{"compound": "non-crystalline In-Ga oxide of metal composition In:Ga = 2:1", "system": "O atom (bonded to 2 In and 1 Ga; 3.08 Å from the defect) at interstitial H (charge -1; as H on metal; nearest metals Ga at 1.7 Å, In at 2.2 Å, In at 2.8 Å, Ga at 2.9 Å and Ga at 3.1 Å)", "method": "DFT (r2SCAN)", "remark": "not checked against measurements; a learned potential made the glass; the structure isn't a minimum in HSE06; usually not the lowest form at this charge; without the cell's charged background, about 0.2 eV higher per unit of positive charge; with the core hole its sign may differ", "O 1s BE shift (initial state only) vs. mean O BE of the defect-free film [eV]": 0.07, "ΔE_B(O 1s, initial state) with respect to the same site in the defect-free cell [eV]": 0.19}